{"compound": "rock-salt SrO", "space_group": "Fm-3m", "measured": "formation enthalpy = -3.06 eV/atom (rock salt)", "method": "LDA", "energy of formation [eV per atom]": -3.11}
{"compound": "SnGeO2", "space_group": "Pmn21", "method": "LDA", "remark": "doubtful", "mean electron mass [electron masses]": 0.50}